Computed values

crystal; symmetry; case; method; remark; result
intermetallic CaLa2Bi9; P4/mmm, #123; -; BEEF-vdW; -; density of states within about 0.4 eV of the Fermi level 0.578 states/eV per atom
Cd3HgAs8; C222; -; WC; -; density of states within about 0.4 eV of the Fermi level 0.097 states/eV per atom
Ti4HfSe8Te2; P-3m1, #164; neutral Te interstitial, 45-atom cell; rVV10; -; density of states within about 0.4 eV of the Fermi level 0.498 states/eV per atom
Mo2TiSiC4; P3m1, #156; -; DFT (r2SCAN); -; density of states within about 0.4 eV of the Fermi level 0.273 states/eV per atom
intermetallic AgCuAu2Sn2; Cmme, #67; -; hybrid DFT (HSE06); -; density of states within about 0.4 eV of the Fermi level 0.273 states/eV per atom
Zr3IrRhAuZn3; P3; -; DFT (LDA); -; density of states within about 0.4 eV of the Fermi level 0.610 states/eV per atom
Ti5As2S; Pbam, #55; Se at the S position, 1 in 4; DFT (PBEsol); -; density of states within about 0.4 eV of the Fermi level 0.768 states/eV per atom
intermetallic RuAg2Zn5; Fmmm, #69; neutral vacant Ag site, 32-atom cell; DFT (PBEsol); -; density of states within about 0.4 eV of the Fermi level 0.363 states/eV per atom
MoZrSi4C6; Pmm2, #25; neutral vacant Si site (site 2 of 4), 48-atom cell; hybrid DFT (HSE06); -; density of states within about 0.4 eV of the Fermi level 0.178 states/eV per atom
palladium indium tin antimonide (Pd6In2SnSb); Pmm2, #25; -; OFR2; -; density of states within about 0.4 eV of the Fermi level 0.466 states/eV per atom
Ag5Ge2O6; P-31m, #162; -; DFT (r2SCAN); -; density of states within about 0.4 eV of the Fermi level 0.133 states/eV per atom
intermetallic Co3Cu2; Cm, #8; Au at the Cu position (next to 10 Co and 2 Cu), 1 in 12; hybrid DFT (HSE06); doubtful: the cells may be in different spin or electronic states, so their differences needn't come from the stated change; "density of states within about 0.4 eV of the Fermi level 0.282 states/eV per atom; spin polarisation near the Fermi level -26.53 %; net spin moment of the cell 35.2 μB; largest spin moment on one atom 2.189 μB"
tin germanide (Sn5Ge7); P3, #143; -; DFT (PBEsol); -; density of states within about 0.4 eV of the Fermi level 0.128 states/eV per atom
intermetallic GdAgCu4; F-43m, #216; Mn at the Cu position, 1 in 16; hybrid DFT (HSE06); -; "density of states within about 0.4 eV of the Fermi level 0.362 states/eV per atom; spin polarisation near the Fermi level -7.13 %; net spin moment of the cell 33.86 μB; largest spin moment on one atom 7.152 μB"
LaPd2Ga; R-3m; Zn substituting for Ga, 1 in 8; DFT (PBEsol); -; density of states within about 0.4 eV of the Fermi level 0.536 states/eV per atom
intermetallic MgIn7; Fm-3m, #225; -; hybrid DFT (HSE06); doubtful; density of states within about 0.4 eV of the Fermi level 0.478 states/eV per atom